Simulation summary

Calculations on CH2CHC* + O* → CHCHC* + OH* on Co(0001) with harmonic transition-state theory on r2SCAN+rVV10//rev-vdW-DF2 (remark: the same calculation in rev-vdW-DF2 missed its lab check on barriers; its magnetic state may differ from rev-vdW-DF2's) yield a log₁₀(k1/s⁻¹), forward step, per site with θ = 1 for each adsorbed reactant, T = 200 °C of 1.4, a log₁₀(k1/s⁻¹), forward step, per site with θ = 1 for each adsorbed reactant, T = 300 °C of 3.5, a log₁₀(k1/s⁻¹), forward step, per site with θ = 1 for each adsorbed reactant, T = 400 °C of 4.9 and a log10(k_rev/s⁻¹) at 300 °C, per site at unit coverages of 4.9. With harmonic transition-state theory on optB88-vdW//rev-vdW-DF2, we obtain for SiI(ads) → I(ads) + Si(ads) on NiSi(111) (Ni/Si termination) (remark: the same calculation in rev-vdW-DF2 missed its lab check on barriers) a log10 k_fwd (s⁻¹) at 200 °C of 8.8, a log10 k_fwd (s⁻¹) at 300 °C of 9.5, a log10 k_fwd (s⁻¹) at 400 °C of 9.9 and a log10(k_rev/s⁻¹) at 300 °C, per site at unit coverages of 6.3. With harmonic transition-state theory on r2SCAN+rVV10//rev-vdW-DF2, we obtain for the reaction AlH2Cl* → AlH2* + Cl* on Al-terminated θ-CuAl2(001) (remark: the same calculation in rev-vdW-DF2 missed its lab check on barriers) a log10 k_fwd (s⁻¹) at 200 °C of 7.9, a log10 k_fwd (s⁻¹) at 300 °C of 8.7, a log10 k_fwd (s⁻¹) at 400 °C of 9.4, a log10(k_rev/s⁻¹) at 300 °C, per site at unit coverages of 10.1 and a base-10 logarithm of the reactive sticking coefficient at 300 °C of 0.0. With harmonic transition-state theory on RPBE//rev-vdW-DF2, we obtain for the reaction OSiO* → SiO* + O* on Al-terminated γ-TiAl(110) a log10 k_fwd (s⁻¹) at 200 °C of 9.7, a log10 k_fwd (s⁻¹) at 300 °C of 10.3, a log10 k_fwd (s⁻¹) at 400 °C of 10.7 and a log10(k_rev/s⁻¹) at 300 °C, per site at unit coverages of 6.7. With harmonic transition-state theory on r2SCAN+rVV10//rev-vdW-DF2, we obtain for the reaction Ru(EtCp)2* → Ru(EtCp)* + (EtCp)* on Ru(0001) (remark: the same calculation in rev-vdW-DF2 missed its lab check on barriers; the path may rise further; only an estimate, as no saddle converged) a log10 k_fwd (s⁻¹) at 200 °C of -3.7, a log10 k_fwd (s⁻¹) at 300 °C of -0.7, a log10 k_fwd (s⁻¹) at 400 °C of 1.4, a log10(k_rev/s⁻¹) at 300 °C, per site at unit coverages of -23.0 and a base-10 logarithm of the reactive sticking coefficient at 300 °C of -2.2. With harmonic transition-state theory on RPBE//rev-vdW-DF2, we obtain for the reaction BHF2* → BHF* + F* on Mo(111) a log10 k_fwd (s⁻¹) at 200 °C of 8.9, a log10 k_fwd (s⁻¹) at 300 °C of 9.6, a log10 k_fwd (s⁻¹) at 400 °C of 10.1, a log10(k_rev/s⁻¹) at 300 °C, per site at unit coverages of 5.1 and a base-10 logarithm of the reactive sticking coefficient at 300 °C of -2.0. Calculations on the CHNH* → CH* + NH* reaction on nickel-terminated δ-Ni2Si(100) (axes b < a < c) with harmonic transition-state theory on rev-vdW-DF2 (remark: this method missed its lab check on barriers) yield a log10 k_fwd (s⁻¹) at 200 °C of -1.5, a log10 k_fwd (s⁻¹) at 300 °C of 1.1, a log10 k_fwd (s⁻¹) at 400 °C of 2.9 and a log10(k_rev/s⁻¹) at 300 °C, per site at unit coverages of 4.9. With harmonic transition-state theory on r2SCAN+rVV10//rev-vdW-DF2, we obtain for AlBrCl2(ads) → AlBrCl(ads) + Cl(ads) on Al-terminated Al3Ta(110) (remark: the same calculation in rev-vdW-DF2 missed its lab check on barriers) a log10 k_fwd (s⁻¹) at 200 °C of 6.8, a log10 k_fwd (s⁻¹) at 300 °C of 7.9, a log10 k_fwd (s⁻¹) at 400 °C of 8.7, a log10(k_rev/s⁻¹) at 300 °C, per site at unit coverages of 11.9 and a base-10 logarithm of the reactive sticking coefficient at 300 °C of 0.0. With harmonic transition-state theory on optB88-vdW//rev-vdW-DF2, we obtain for the reaction CH2CCH2* → CH2C* + CH2* on Cu(111) (remark: the same calculation in rev-vdW-DF2 missed its lab check on barriers) a log10 k_fwd (s⁻¹) at 200 °C of -0.3, a log10 k_fwd (s⁻¹) at 300 °C of 2.1, a log10 k_fwd (s⁻¹) at 400 °C of 3.8, a log10(k_rev/s⁻¹) at 300 °C, per site at unit coverages of 10.0 and a base-10 logarithm of the reactive sticking coefficient at 300 °C of -10.1. With harmonic transition-state theory on rev-vdW-DF2, we obtain for the reaction Ru(cyclo[C(CHCH3)CHCHCHCH])(EtCp)* → Ru(EtCp)* + cyclo[C(CHCH3)CHCHCHCH]* on Ru/Si-terminated CsCl-type RuSi(110) (remark: this method missed its lab check on barriers) a log10 k_fwd (s⁻¹) at 200 °C of 10.8, a log10 k_fwd (s⁻¹) at 300 °C of 11.2, a log10 k_fwd (s⁻¹) at 400 °C of 11.5 and a log10(k_rev/s⁻¹) at 300 °C, per site at unit coverages of 3.3. With harmonic transition-state theory on rev-vdW-DF2, we obtain for the reaction SiH4* + Cl* → SiH3* + HCl* on Rh(111) precovered with 6.0 Cl per nm² (1.01 nm² cell) (remark: this method missed its lab check on clean surfaces' barriers; a pose with a barely broken bond is lower; an adsorbed state may be short-lived; it may split as it lands) a log₁₀(k1/s⁻¹), forward step, per site with θ = 1 for each adsorbed reactant, T = 200 °C of 6.8, a log₁₀(k1/s⁻¹), forward step, per site with θ = 1 for each adsorbed reactant, T = 300 °C of 8.0 and a log₁₀(k1/s⁻¹), forward step, per site with θ = 1 for each adsorbed reactant, T = 400 °C of 8.8. With harmonic transition-state theory on optB88-vdW//rev-vdW-DF2, we obtain for the reaction SiH2I* → SiHI* + H* on Si-terminated hexagonal MoSi2(10-11) (remark: the same calculation in rev-vdW-DF2 missed its lab check on barriers; the surface itself rearranges; no saddle, as the path falls straight to the products) a log10 k_fwd (s⁻¹) at 200 °C of 12.0, a log10 k_fwd (s⁻¹) at 300 °C of 12.1, a log10 k_fwd (s⁻¹) at 400 °C of 12.1 and a log10(k_rev/s⁻¹) at 300 °C, per site at unit coverages of 7.7. Calculations on the surface reaction SiN(CH3)2* + H* → HN(CH3)2* + Si* on the Si-terminated Mo3Si(110) surface with harmonic transition-state theory on r2SCAN+rVV10//rev-vdW-DF2 (remark: the same calculation in rev-vdW-DF2 missed its lab check on barriers) yield a log₁₀(k1/s⁻¹), forward step, per site with θ = 1 for each adsorbed reactant, T = 200 °C of 0.7, a log₁₀(k1/s⁻¹), forward step, per site with θ = 1 for each adsorbed reactant, T = 300 °C of 3.0, a log₁₀(k1/s⁻¹), forward step, per site with θ = 1 for each adsorbed reactant, T = 400 °C of 4.6 and a log10(k_rev/s⁻¹) at 300 °C, per site at unit coverages of 0.7. Calculations on the reaction CH3NCCH2* → CH3N* + CH2C* on Al/Sc-terminated Al3Sc(111) with harmonic transition-state theory on RPBE//rev-vdW-DF2 yield a log10 k_fwd (s⁻¹) at 200 °C of 2.4, a log10 k_fwd (s⁻¹) at 300 °C of 4.3, a log10 k_fwd (s⁻¹) at 400 °C of 5.7, a log10(k_rev/s⁻¹) at 300 °C, per site at unit coverages of -0.8 and a base-10 logarithm of the reactive sticking coefficient at 300 °C of -2.6. Calculations on the reaction Ir(cod)(Cp)* → Ir(cod)* + (Cp)* on Ir(111) (cod: 1,5-cyclooctadiene) with harmonic transition-state theory on r2SCAN+rVV10//rev-vdW-DF2 (remark: the same calculation in rev-vdW-DF2 missed its lab check on barriers; the saddle is mainly another motion than the bond's breaking) yield a log10 k_fwd (s⁻¹) at 200 °C of 2.3, a log10 k_fwd (s⁻¹) at 300 °C of 4.4, a log10 k_fwd (s⁻¹) at 400 °C of 5.8, a log10(k_rev/s⁻¹) at 300 °C, per site at unit coverages of -22.7 and a base-10 logarithm of the reactive sticking coefficient at 300 °C of -0.2. Calculations on the reaction Al(iPr-amd)Cl2* → Al(iPr-amd)Cl* + Cl* on Al/Co-terminated CoAl(110) (iPr-amd: N,N'-diisopropylacetamidinate) with harmonic transition-state theory on optB88-vdW//rev-vdW-DF2 (remark: the same calculation in rev-vdW-DF2 missed its lab check on barriers; the program warned about an electronic state) yield a log10 k_fwd (s⁻¹) at 200 °C of 11.3, a log10 k_fwd (s⁻¹) at 300 °C of 11.6, a log10 k_fwd (s⁻¹) at 400 °C of 11.8 and a log10(k_rev/s⁻¹) at 300 °C, per site at unit coverages of 3.9. Calculations on adsorbed acetylacetonate decomposing to CH3C(O)CC(CH3)O* + H* on an Al/Rh-terminated RhAl(110) slab (acac: acetylacetonate) with harmonic transition-state theory on optB88-vdW//rev-vdW-DF2 (remark: the same calculation in rev-vdW-DF2 missed its lab check on barriers) yield a log10 k_fwd (s⁻¹) at 200 °C of 10.2, a log10 k_fwd (s⁻¹) at 300 °C of 10.9, a log10 k_fwd (s⁻¹) at 400 °C of 11.4 and a log10(k_rev/s⁻¹) at 300 °C, per site at unit coverages of 7.6. With harmonic transition-state theory on rev-vdW-DF2, we obtain for *HfNCl3 → *HfNCl2 + *Cl on the Hf/N-terminated HfN(100) facet (remark: this method missed its lab check on barriers; the program warned about an electronic state) a log10 k_fwd (s⁻¹) at 200 °C of 6.2, a log10 k_fwd (s⁻¹) at 300 °C of 7.4, a log10 k_fwd (s⁻¹) at 400 °C of 8.2 and a log10(k_rev/s⁻¹) at 300 °C, per site at unit coverages of 10.0. Calculations on decomposition of surface-bound SiN to N* and Si* on Si-terminated TaSi2 (10-12) with harmonic transition-state theory on RPBE//rev-vdW-DF2 yield a log10 k_fwd (s⁻¹) at 200 °C of 2.1, a log10 k_fwd (s⁻¹) at 300 °C of 4.0 and a log10 k_fwd (s⁻¹) at 400 °C of 5.3. Calculations on the reaction Ni(iPr-dad)2* → Ni(CH3CH(CH3)NCHCNCH(CH3)CH3)(iPr-dad)* + H* on Si-terminated NiSi2(111) (iPr-dad: 1,4-diisopropyl-1,4-diazabutadiene) with harmonic transition-state theory on r2SCAN+rVV10//rev-vdW-DF2 (remark: the same calculation in rev-vdW-DF2 missed its lab check on barriers) yield a log10 k_fwd (s⁻¹) at 200 °C of 0.9, a log10 k_fwd (s⁻¹) at 300 °C of 2.9, a log10 k_fwd (s⁻¹) at 400 °C of 4.4, a log10(k_rev/s⁻¹) at 300 °C, per site at unit coverages of -19.0 and a base-10 logarithm of the reactive sticking coefficient at 300 °C of -4.2. With harmonic transition-state theory on optB88-vdW//rev-vdW-DF2, we obtain for the elementary step cyclo[CH2CH2CH2CH2CH2]* ⟶ cyclo[CH2CH2CH2CH2CH]* + H* on the Si-terminated (111) facet of TiSi2 in the C54 structure (remark: the same calculation in rev-vdW-DF2 missed its lab check on barriers) a log10 k_fwd (s⁻¹) at 200 °C of -3.3, a log10 k_fwd (s⁻¹) at 300 °C of -0.7, a log10 k_fwd (s⁻¹) at 400 °C of 1.1, a log10(k_rev/s⁻¹) at 300 °C, per site at unit coverages of 1.2 and a base-10 logarithm of the reactive sticking coefficient at 300 °C of -12.3. With harmonic transition-state theory on r2SCAN+rVV10//rev-vdW-DF2, we obtain for loss of one Cl atom from adsorbed SiBrCl3 to the surface, forming SiBrCl2* and Cl*, on Si-terminated WSi2(112) in the tetragonal phase (remark: the same calculation in rev-vdW-DF2 missed its lab check on barriers; a lower path, on which other bonds change too, may exist) a log10 k_fwd (s⁻¹) at 200 °C of 4.8, a log10 k_fwd (s⁻¹) at 300 °C of 6.4, a log10 k_fwd (s⁻¹) at 400 °C of 7.4, a log10(k_rev/s⁻¹) at 300 °C, per site at unit coverages of -8.4 and a base-10 logarithm of the reactive sticking coefficient at 300 °C of -6.5. With harmonic transition-state theory on r2SCAN+rVV10//rev-vdW-DF2, we obtain for RhCl(PF3)* → RhCl* + PF3* on Si-terminated RhSi(011) (MnP type, lattice parameters b < a < c) (remark: the same calculation in rev-vdW-DF2 missed its lab check on barriers; a much lower path may exist) a log10 k_fwd (s⁻¹) at 200 °C of -4.0, a log10 k_fwd (s⁻¹) at 300 °C of -1.2, a log10 k_fwd (s⁻¹) at 400 °C of 0.8 and a log10(k_rev/s⁻¹) at 300 °C, per site at unit coverages of 3.6. With harmonic transition-state theory on rev-vdW-DF2, we obtain for Al(CH3CH(CH2)CH3)(acac)* dissociation into Al(acac)* and CH3CH(CH2)CH3* on Al/Ir-terminated IrAl(110) (acac: acetylacetonate) (remark: this method missed its lab check on barriers) a log10 k_fwd (s⁻¹) at 200 °C of 3.9, a log10 k_fwd (s⁻¹) at 300 °C of 5.9, a log10 k_fwd (s⁻¹) at 400 °C of 7.3 and a log10(k_rev/s⁻¹) at 300 °C, per site at unit coverages of 4.9.